First-principles data

With PBEsol, we obtain for Ga4Sn3Si (space group I-42m) (remark: doubtful) a mean density of states in a window of roughly ±0.2 eV centred on E_F of 0.425 states/eV per atom.

With PBE, we obtain for BaHgOSe (space group Pm) an a-axis length of 7.208 angstrom, a unit cell dimension b of 3.928 angstrom, a unit cell dimension c of 14.33 angstrom, a density of 7.132 g/cm³, an avg. NN distance r_NN of 2.486 angstrom and an interaxial angle β in the conventional cell of 96.52 degrees.

Calculations on Hf2ZrAl (space group Pmm2) with PBEsol yield an a-axis length of 3.095 angstrom, a unit cell dimension b of 4.961 angstrom, a unit cell dimension c of 5.293 angstrom, a density of 9.709 g/cm³, an avg. NN distance r_NN of 3.013 angstrom and a smallest first-neighbour distance of zirconium of 3.021 angstrom.

Calculations on KLaZr2O6 (space group I-42m) (-2.4% (001) biaxial strain) with r2SCAN yield a harmonic average of the effective mass of holes over crystal directions of 1.332 m0, a total energy per atom referenced to zero strain of 15.81 meV atom⁻¹ and a mean in-plane stress σ_∥ (positive = tensile) of -7.546 GPa.